DFT results

Q: What does r²SCAN ΔSCF on r²SCAN+rVV10 geometries give for a C atom (in C2H6NSi; bonded to 2 H, N and Si) of the adsorbed product of the step O-SiH(NMe2)2* → O-SiH(NMeCH2)* + HNMe2 (earlier: SiH(NMe2)3 binds at O-H and loses NMe2 as HNMe2) on amorphous SiO2 with 4.1 OH per nm² (coverage 0.69 per nm²) (remark: its lab check passed, but had no case like this; one small patch, and a learned potential made the glass; the surface is metastable, as it has a lower form; the product may have lower forms)?
A: The C 1s binding energy (referenced to the vacuum level of the adsorbate-free surface, calibrated to one measured line) is 290.83 eV.

Task: estimate the r²SCAN ΔSCF on r²SCAN+rVV10 geometries result for a C atom (in C8H24N4Zr; bonded to 3 H and N; one of 8 alike) of reacted Zr(NMe2)4 (split into C6H18ClN3Zr (with Cl from the slab, with no bond to the surface) and C2H6N (on Si)) on Si(100)-(2×1), with one Cl on each dimer atom (coverage 0.85 per nm²) (remark: its lab check passed, but had no case like this; other products may be lower).
Answer: C 1s binding energy (referenced to the vacuum level of the adsorbate-free surface, calibrated to one measured line) 291.01 eV

Q: What does r²SCAN ΔSCF on r²SCAN+rVV10 geometries give for a C atom (in CH3; bonded to 3 H, and to Ru of the surface; one of 2 alike) of reacted InMe3 (split into CH3In (on Ru) and 2 × CH3 (on Ru)) on Ru(0001), with a quarter layer of O in hcp hollows (2×2) (coverage 0.99 per nm²) (remark: its lab check passed, but had no case like this; other products may be lower)?
A: The BE(C 1s) relative to the Fermi edge with single-line experimental calibration is 282.56 eV.

Q: What does HSE06 ΔSCF on r²SCAN+rVV10 geometries give for a C atom (in C10H31N5Ta; bonded to 3 H and N; one of 10 alike) of reacted Ta(NMe2)5 (turned into C10H31N5Ta (with H from the slab, on Hf and O)) on OH-terminated m-HfO2(-111) (terminal OH: 2.3 nm⁻², bridging OH: 2.3 nm⁻²) (0.76 nm⁻² coverage) (remark: its lab check passed, but had no case like this; other products may be lower)?
A: The C 1s binding energy (referenced to the vacuum level of the adsorbate-free surface, calibrated to one measured line) is 290.06 eV.

Task: estimate the r²SCAN ΔSCF on r²SCAN+rVV10 geometries result for a C atom (in C6H6N; bonded to N and 2 C) of the adsorbed product of the step OH* + aniline → NHPh* + H2O on hydroxylated anatase TiO2(001) slab with 4.7 terminally bound OH per nm² of surface (0.78 nm⁻² coverage) (remark: the real surface's full reconstruction is left out; the product may have lower forms).
Answer: C 1s binding energy (referenced to the vacuum level of the adsorbate-free surface, calibrated to one measured line) 290.71 eV

Task: estimate the PBEsol ΔSCF on r²SCAN+rVV10 geometries result for a C atom (in C5H7O2; bonded to 3 H and C; one of 2 alike) of reacted acetylacetone (enol) (split into C5H7O2 (on Al) and H (on O)) on bare (0001) surface of α-Al2O3 (0.73 nm⁻² coverage) (remark: other products may be lower).
Answer: C 1s binding energy (referenced to the vacuum level of the adsorbate-free surface, calibrated to one measured line) 290.32 eV

Task: estimate the PBEsol ΔSCF on r²SCAN+rVV10 geometries result for a C atom (bonded to H and 2 C, and to Ti of the surface) of intact adsorbed MgCp2 on pristine (001) facet of C54-type TiSi2 (0.64 nm⁻² coverage) (remark: its lab check passed, but had no case like this; the thin slab distorts; the surface is metastable, as it has a lower form; partly dissociated, with a bond stretched by over 18%).
Answer: BE(C 1s) relative to the Fermi edge with single-line experimental calibration 284.18 eV

Task: estimate the RPBE ΔSCF on r²SCAN+rVV10 geometries result for a C atom (in CO; bonded to O, and to 3 Mo of the surface) of reacted tricarbonyl(2,3-dimethylbutadiene)ruthenium (split into C8H10O2Ru (on Mo and O) and CO (on Mo)) on Mo(110) surface with a 1/2 ML (2×1) oxygen overlayer in threefold sites (0.89 nm⁻² coverage) (remark: its lab check passed, but had no case like this; other products may be lower).
Answer: BE(C 1s) relative to the Fermi edge with single-line experimental calibration 285.20 eV

Task: estimate the RPBE ΔSCF on r²SCAN+rVV10 geometries result for a C atom (bonded to 3 H and C) of intact adsorbed Si(nPr)(OMe)3 on bare Cu(111) (coverage 0.67 per nm²) (remark: its lab check passed, but had no case like this; the hole is probably overscreened in this small cell).
Answer: BE(C 1s) relative to the Fermi edge with single-line experimental calibration 285.14 eV

Task: estimate the RPBE ΔSCF on r²SCAN+rVV10 geometries result for a C atom (bonded to 3 H and O) of intact adsorbed SiMe3(OMe) on bare W(110) (coverage 0.88 per nm²) (remark: its lab check passed, but had no case like this).
Answer: BE(C 1s) relative to the Fermi edge with single-line experimental calibration 286.34 eV

Task: estimate the r²SCAN ΔSCF on r²SCAN+rVV10 geometries result for a C atom (bonded to 3 H and C) of intact adsorbed Pt(MeCp)Me3 on bare RuAl(110) (coverage 1.00 per nm²) (remark: its lab check passed, but had no case like this; partly dissociated, with a bond stretched by over 18%; at best metastable, as a reacted form is lower).
Answer: BE(C 1s) relative to the Fermi edge with single-line experimental calibration 284.71 eV

Q: What does HSE06 ΔSCF on r²SCAN+rVV10 geometries give for a C atom (bonded to H, O and 2 C) of intact adsorbed AlMe2(OiPr) on a-InGaZnO4 (6.9 OH/nm²) (0.86 nm⁻² coverage) (remark: its lab check passed, but had no case like this; one small patch, and a learned potential made the glass; the surface is metastable, as it has a lower form; a bond of the surface opens)?
A: The C 1s binding energy (referenced to the vacuum level of the adsorbate-free surface, calibrated to one measured line) is 291.50 eV.

Task: estimate the RPBE ΔSCF on r²SCAN+rVV10 geometries result for a C atom (bonded to 3 H and Si; one of 3 alike) of intact adsorbed SiMe3Cl on Ir(111) slab with a p(2×2) array of O adatoms in threefold fcc positions (¼ monolayer) (0.98 nm⁻² coverage) (remark: its lab check passed, but had no case like this; at best metastable, as a reacted form is lower; the hole is probably overscreened in this small cell).
Answer: BE(C 1s) relative to the Fermi edge with single-line experimental calibration 284.21 eV

Q: What does PBEsol ΔSCF on r²SCAN+rVV10 geometries give for a C atom (bonded to H, O and 2 C) of intact adsorbed iPrOH on adsorbate-free CoSi2(111) cut to expose an intact Si-Co-Si sandwich layer (0.91 nm⁻² coverage) (remark: its lab check passed, but had no case like this)?
A: The BE(C 1s) relative to the Fermi edge with single-line experimental calibration is 286.82 eV.

Task: estimate the HSE06 ΔSCF on r²SCAN+rVV10 geometries result for a C atom (bonded to 2 H, C and Al; one of 3 alike) of intact adsorbed AlEt3 on β-Si3N4 (0001) facet functionalized with NH2 at 6.0/nm² and NH at 6.0/nm² (0.67 nm⁻² coverage) (remark: its lab check passed, but had no case like this).
Answer: C 1s binding energy (referenced to the vacuum level of the adsorbate-free surface, calibrated to one measured line) 287.00 eV